Calculated properties

## PtGe (space group Pnma), [010](101) slip, cut between planes with d = 1.60 Å, axes chosen so that c > a > b
RPBE on r2SCAN geometries results
remark: not checked against measurements
unstable stacking fault energy γ$_{usf}$ with in-plane relaxation also allowed: 424 mJ/m²

## Cu3Pt (space group Pm-3m), slip by 1/2[1-10] on (111), between atomic planes 2.13 Å apart
RPBE on r2SCAN geometries results
remark: not checked against measurements
unstable stacking fault energy γ$_{usf}$ with relaxation only normal to the slip plane: 528 mJ/m²
GSFE at full slip (normal relaxation only): 55.5 mJ/m²

## RuTi (space group Pm$\bar{3}$m), γ-line for a rigid shift of 1/2[11$\bar{1}$] on the (112) plane
DFT (r2SCAN) results
remark: not checked against measurements
unstable stacking fault energy γ$_{usf}$ with relaxation only normal to the slip plane: 1790 mJ/m²
fractional slip displacement at the energy maximum, relaxed only along the plane normal: 0.48
maximum restoring stress, relaxation along the plane normal only: 24.15 GPa
GSFE at full slip (normal relaxation only): 1519 mJ/m²

## SiC (space group P6$_{3}$mc), γ-line for a rigid shift of 1/3[$\bar{1}$100] on the (0001) plane, 4H polytype, glide set, n = 10×10²⁰ cm⁻³ (free electrons)
PBEsol on r2SCAN geometries results
remark: not checked against measurements
unstable stacking fault energy γ$_{usf}$ with relaxation only normal to the slip plane: 2941 mJ/m²
GSFE at full slip (normal relaxation only): -32.2 mJ/m²

## Si (space group Fd$\bar{3}$m), γ-line for a rigid shift of 1/2[1$\bar{1}$0] on the (111) plane, cut through the narrowly spaced double layer, i.e. the glide set
PBEsol on r2SCAN geometries results
remark: not checked against measurements
unstable stacking fault energy γ$_{usf}$ with relaxation only normal to the slip plane: 4293 mJ/m²

## Ti (space group P6$_{3}$/mmc), γ-line for a rigid shift of 1/3[$\bar{1}$2$\bar{1}$0] on the (10$\bar{1}$0) plane, ε$_{⊥}$ = −3% (tension positive), energies as enthalpies at the resulting constant normal stress
DFT (r2SCAN) results
remark: not checked against measurements; this method probably overstates the magnetism
unstable stacking fault energy γ$_{usf}$ with relaxation only normal to the slip plane: 385 mJ/m²
fractional slip displacement at the energy maximum, relaxed only along the plane normal: 0.4
maximum restoring stress, relaxation along the plane normal only: 5.53 GPa

## AlN (space group F$\bar{4}$3m), γ-line for a rigid shift of 1/2[110] on the (001) plane, interplanar spacing 1.09 Å at the slip plane
PBEsol on r2SCAN geometries results
remark: not checked against measurements
unstable stacking fault energy γ$_{usf}$ with relaxation only normal to the slip plane: 4940 mJ/m²

## RhAl (space group Pm$\bar{3}$m), [001](110) slip, ε$_{xx}$ = ε$_{yy}$ = +2%, with x and y in the plane
PBEsol on r2SCAN geometries results
remark: not checked against measurements
unstable stacking fault energy γ$_{usf}$ with relaxation only normal to the slip plane: 1513 mJ/m²

## Os (space group P6$_{3}$/mmc), γ-line for a rigid shift of 1/3[$\bar{1}$2$\bar{1}$0] on the (10$\bar{1}$0) plane, 2% in-plane biaxial compression
DFT (r2SCAN) results
remark: not checked against measurements
unstable stacking fault energy γ$_{usf}$ with in-plane relaxation also allowed: 1358 mJ/m²
fractional slip displacement at the energy maximum, with lateral as well as normal relaxation: 0.34

## InP (space group F$\bar{4}$3m), γ-line for a rigid shift of 1/6[11$\bar{2}$] on the (111) plane, glide set, 3% compressive strain normal to the slip plane, including the work done against the constant normal stress
HSE06 on r2SCAN geometries results
remark: not checked against measurements
unstable stacking fault energy γ$_{usf}$ with relaxation only normal to the slip plane: 1229 mJ/m²
GSFE at full slip (normal relaxation only): 21.4 mJ/m²

## Cu3Au (space group Pm-3m), slip by 1/2[1-10] on (111), between atomic planes 2.22 Å apart, under 3% tensile strain along the plane's normal, counting the work against that constant stress
LDA on r2SCAN geometries results
remark: not checked against measurements
unstable stacking fault energy γ$_{usf}$ with in-plane relaxation also allowed: 264 mJ/m²

## TiN (space group Fm$\bar{3}$m), γ-line for a rigid shift of 1/2[1$\bar{1}$0] on the (110) plane, 2% in-plane biaxial compression
RPBE on r2SCAN geometries results
remark: not checked against measurements
unstable stacking fault energy γ$_{usf}$ with relaxation only normal to the slip plane: 1292 mJ/m²

## CdTe (space group F$\bar{4}$3m), γ-line for a rigid shift of 1/2[1$\bar{1}$0] on the (111) plane, cut through the narrowly spaced double layer, i.e. the glide set
PBEsol on r2SCAN geometries results
remark: not checked against measurements
unstable stacking fault energy γ$_{usf}$ with relaxation only normal to the slip plane: 1658 mJ/m²

## ZrN (space group Fm$\bar{3}$m), γ-line for a rigid shift of 1/2[1$\bar{1}$0] on the (110) plane, 2% in-plane biaxial compression
LDA on r2SCAN geometries results
remark: not checked against measurements
unstable stacking fault energy γ$_{usf}$ with relaxation only normal to the slip plane: 1718 mJ/m²

## BeO (space group P6$_{3}$mc), γ-line for a rigid shift of 1/3[$\bar{1}$2$\bar{1}$0] on the (10$\bar{1}$0) plane, narrowly spaced planes, interplanar spacing 0.78 Å
DFT (r2SCAN) results
remark: not checked against measurements
unstable stacking fault energy γ$_{usf}$ with relaxation only normal to the slip plane: 2944 mJ/m²
fractional slip displacement at the energy maximum, relaxed only along the plane normal: 0.5
maximum restoring stress, relaxation along the plane normal only: 46.61 GPa

## TiGe$_{2}$ (space group Fddd), [010](101) slip, cut between planes with d = 1.03 Å, axes chosen so that c > a > b
PBEsol on r2SCAN geometries results
remark: not checked against measurements
unstable stacking fault energy γ$_{usf}$ with in-plane relaxation also allowed: 1804 mJ/m²

## ZnS (space group F$\bar{4}$3m), γ-line for a rigid shift of 1/2[1$\bar{1}$0] on the (111) plane, cut through the narrowly spaced double layer, i.e. the glide set
HSE06 on r2SCAN geometries results
remark: not checked against measurements
unstable stacking fault energy γ$_{usf}$ with in-plane relaxation also allowed: 769 mJ/m²

## Ru (space group P6$_{3}$/mmc), γ-line for a rigid shift of 1/3[2$\bar{1}$$\bar{1}$0] on the (0001) plane
RPBE on r2SCAN geometries results
remark: not checked against measurements
unstable stacking fault energy γ$_{usf}$ with in-plane relaxation also allowed: 904 mJ/m²

## InAs (space group F$\bar{4}$3m), γ-line for a rigid shift of 1/2[1$\bar{1}$0] on the (111) plane, shuffle-type slip, interplanar direction compressed by 3%, energy counted with the work against the fixed normal stress
PBEsol on r2SCAN geometries results
remark: not checked against measurements
unstable stacking fault energy γ$_{usf}$ with in-plane relaxation also allowed: 593 mJ/m²

## GaP (space group P6$_{3}$mc), γ-line for a rigid shift of 1/3[$\bar{1}$$\bar{1}$23] on the (11$\bar{2}$2) plane, interplanar spacing 1.23 Å at the slip plane
LDA on r2SCAN geometries results
remark: not checked against measurements
unstable stacking fault energy γ$_{usf}$ with in-plane relaxation also allowed: 2017 mJ/m²

## Zr (space group P6$_{3}$/mmc), γ-line for a rigid shift of 1/3[$\bar{1}$$\bar{1}$23] on the (11$\bar{2}$2) plane
DFT (r2SCAN) results
remark: not checked against measurements
unstable stacking fault energy γ$_{usf}$ with in-plane relaxation also allowed: 764 mJ/m²
fractional slip displacement at the energy maximum, with lateral as well as normal relaxation: 0.69

## ZrC (space group Fm-3m), slip by 1/6[-1-12] on (111)
DFT (r2SCAN) results
remark: not checked against measurements; this path leads to another fault
unstable stacking fault energy γ$_{usf}$ with in-plane relaxation also allowed: 2723 mJ/m²
fractional slip displacement at the energy maximum, with lateral as well as normal relaxation: 0.92

## MgO (space group Fm$\bar{3}$m), γ-line for a rigid shift of 1/2[1$\bar{1}$0] on the (110) plane, ε$_{zz}$ = +3% (z ∥ plane normal), enthalpy at the corresponding fixed σ$_{zz}$
LDA on r2SCAN geometries results
remark: not checked against measurements
unstable stacking fault energy γ$_{usf}$ with relaxation only normal to the slip plane: 839 mJ/m²

## Pt (space group Fm$\bar{3}$m), γ-line for a rigid shift of 1/6[11$\bar{2}$] on the (111) plane, 2% in-plane biaxial compression
RPBE on r2SCAN geometries results
remark: not checked against measurements; the energy rises all the way to the end
unstable stacking fault energy γ$_{usf}$ with relaxation only normal to the slip plane: 207 mJ/m²

## WSi$_{2}$ (space group I4/mmm), γ-line for a rigid shift of 1/2[1$\bar{1}$1] on the (110) plane, 2.26 Å between the planes across the cut, both in-plane directions elongated by 2%
DFT (r2SCAN) results
remark: not checked against measurements
unstable stacking fault energy γ$_{usf}$ with in-plane relaxation also allowed: 2120 mJ/m²
fractional slip displacement at the energy maximum, with lateral as well as normal relaxation: 0.73

## C (space group Fd$\bar{3}$m), γ-line for a rigid shift of 1/2[1$\bar{1}$0] on the (111) plane, shuffle set, ε$_{xx}$ = ε$_{yy}$ = −2% with x and y in the slip plane
DFT (r2SCAN) results
remark: not checked against measurements
unstable stacking fault energy γ$_{usf}$ with in-plane relaxation also allowed: 9059 mJ/m²
fractional slip displacement at the energy maximum, with lateral as well as normal relaxation: 0.5

## BAs (space group F$\bar{4}$3m), γ-line for a rigid shift of 1/2[1$\bar{1}$0] on the (111) plane, shuffle-type slip, interplanar direction compressed by 3%, energy counted with the work against the fixed normal stress
DFT (r2SCAN) results
remark: not checked against measurements
unstable stacking fault energy γ$_{usf}$ with relaxation only normal to the slip plane: 3425 mJ/m²
fractional slip displacement at the energy maximum, relaxed only along the plane normal: 0.5
maximum restoring stress, relaxation along the plane normal only: 35.02 GPa

## GaAs (space group F$\bar{4}$3m), γ-line for a rigid shift of 1/2[1$\bar{1}$0] on the (111) plane, shuffle-set slip, 10×10²⁰ valence-band holes per cubic centimeter
LDA on r2SCAN geometries results
remark: not checked against measurements
unstable stacking fault energy γ$_{usf}$ with in-plane relaxation also allowed: 1070 mJ/m²

## Mo (space group Im$\bar{3}$m), γ-line for a rigid shift of 1/2[1$\bar{1}$1] on the (110) plane, ε$_{zz}$ = +3% (z ∥ plane normal), enthalpy at the corresponding fixed σ$_{zz}$
DFT (r2SCAN) results
remark: not checked against measurements
unstable stacking fault energy γ$_{usf}$ with relaxation only normal to the slip plane: 1327 mJ/m²
fractional slip displacement at the energy maximum, relaxed only along the plane normal: 0.5
maximum restoring stress, relaxation along the plane normal only: 16.12 GPa

## Re (space group P6$_{3}$/mmc), γ-line for a rigid shift of 1/3[$\bar{1}$2$\bar{1}$0] on the (10$\bar{1}$0) plane
LDA on r2SCAN geometries results
remark: not checked against measurements
unstable stacking fault energy γ$_{usf}$ with relaxation only normal to the slip plane: 1041 mJ/m²

## BeTe (space group F$\bar{4}$3m), γ-line for a rigid shift of 1/2[1$\bar{1}$0] on the (111) plane, slip between the widely spaced atomic planes (shuffle)
LDA on r2SCAN geometries results
remark: not checked against measurements
unstable stacking fault energy γ$_{usf}$ with relaxation only normal to the slip plane: 1170 mJ/m²

## CdS (space group P63mc), slip by 1/3[-12-10] on (10-10), between atomic planes 2.40 Å apart
LDA on r2SCAN geometries results
remark: not checked against measurements
unstable stacking fault energy γ$_{usf}$ with relaxation only normal to the slip plane: 585 mJ/m²